DFT results

La3AlSe6 (Cmc21)
functional: HSE06 hybrid DFT
theoretical electronic band gap: 2.60 eV

monoclinic Rb₂WBr₄F₂ (C2/m, no. 12)
functional: HSE06 hybrid DFT
theoretical electronic band gap: 1.68 eV

Sr5Te4Se (I4/mmm)
functional: HSE06 hybrid DFT
theoretical electronic band gap: 2.47 eV

tetragonal Sc₂BiN (P4/nmm, no. 129)
functional: HSE06 hybrid DFT
theoretical electronic band gap: 0.00 eV

monoclinic InIBr (C2, no. 5)
functional: HSE06 hybrid DFT
theoretical electronic band gap: 2.72 eV

monoclinic KCo₂ScCl₈ (C2/m, no. 12)
functional: HSE06 hybrid DFT
theoretical electronic band gap: 4.13 eV

rhombohedral C₁₈H₆Mg₃O₁₂ (R3̄, no. 148)
functional: HSE06 hybrid DFT
theoretical electronic band gap: 4.33 eV

Mn5S6 (C2/m)
functional: HSE06 hybrid DFT
theoretical electronic band gap: 0.00 eV